When Ag2InGaTe2Se2 in C2 is calculated with r2SCAN meta-GGA, the volume per atom is 29 Å³ per atom.
When the (001) surface of KBaYWO6 in P42/mmc is calculated with r2SCAN+rVV10, the surface energy σ is 1.3 J/m2.
We ran PBEsol, quasi-harmonic to first order on PdHg in P6_3/mmc and found that its mean linear thermal expansivity at 300 K calculated with the PBEsol functional is 16.8 ppm/K, its average α_L (PBEsol, 300–1000 K) is 17.0 ppm/K, its Grüneisen γ (PBEsol, 300 K) is 2.49 and its PBEsol temperature derivative of pressure at constant volume at 300 K is 5.82 MPa/K.
When AgAlSi2As4 in I-4 is calculated with r2SCAN meta-GGA, the calculated energy gap is 1.1 eV.
When Sr3WO6 in P2_1/c is calculated with r2SCAN meta-GGA, the ΔH_f is -3.0 eV per atom.
When Mg3Ge2Te6 in P-31c is calculated with HSE06 hybrid DFT, the calculated energy gap is 1.6 eV.
We ran r2SCAN+U on monoclinic WO3 in P21/c and found that its magnetic moment per atom is 0.0 μ_B/atom.
When KSbP2S6 in P2_1 is calculated with r2SCAN+rVV10, the calculated Kane energy at the minimum direct band gap is 0.00 eV.
We ran r2SCAN+rVV10 on the (111) surface of vacancy-ordered double perovskite Cs2TeBr6 in Fm-3m and found that its IP is 6.1 eV.
We ran Slack's formula on r2SCAN's elastic constants on RaNiO3 in P6_3/mmc and found that its Slack-model lattice thermal conductivity κ_L at 300 K is 1.6 W/m-K.
We ran Meep, on r2SCAN on LaIr2B2 in Fddd and found that its dense-line contrast of the mask is 97.7 % and its mask's best-focus shift between two pitches is 5.6 nm.
When Ruddlesden–Popper Sr3Ti2O7 is calculated with HSE06, on the structure from r2SCAN, of the electrons alone, at long wavelengths, the n (HSE06) is 2.123 and the HSE06-calculated refractive-index anisotropy Δn is 0.026.
When TaNb2Se in P4/nmm (spin-orbit: if heavy) is calculated with Eliashberg theory (on r2SCAN's linear response, with PBEsol's spin-orbit correction), the T_c from the isotropic Eliashberg equations using r2SCAN with any SOC correction applied is 4.8 K, the anisotropic Eliashberg Tc with the r2SCAN functional (incl. SOC correction, if any) is 6.3 K, the EPC constant λ (r2SCAN, SOC-corrected where applicable) is 0.78, the Allen-Dynes logarithmic average frequency ω_ln (r2SCAN, any SOC correction included) is 12.7 meV, the electronic heat capacity coefficient calculated with r2SCAN, after any correction for spin-orbit interaction is 12.63 mJ/(mol K²) and the clean-limit λ_L (r2SCAN, SOC-corrected where applicable) is 73 nm.
We ran r2SCAN+rVV10 on PbSn3O8 in P2 and found that its incompressibility is 185 GPa.
We ran r2SCAN meta-GGA on CuBS2 in Pca2_1 and found that its magnetic moment per atom is 0.0 μ_B/atom.
We ran r2SCAN meta-GGA on PaTcGe in Pnma and found that its shear modulus G is 54 GPa and its Young's modulus (Y) is 143 GPa.